Calculated properties

Task: estimate the DD-PBE0 result for fluorine substituting for oxygen in amorphous InGaZnO4 with a low density of 5.53 g/cm³ (where the host O had bonds of 1.90, 2.02, 2.11 and 2.12 Å to Ga, Zn, In and Zn, respectively) (remark: a learned potential made the glass; not checked against measurements; one site in one model).
Answer: reaction energy of filling the O vacancy (negative if favourable) (from ½F2, charge 0 when empty and +1 when filled, Fermi level at the conduction band minimum) -3.85 eV and reaction energy of filling the O vacancy (negative if favourable) (from ½F2, charge +2 when empty and +1 when filled, Fermi level at the conduction band minimum) -4.59 eV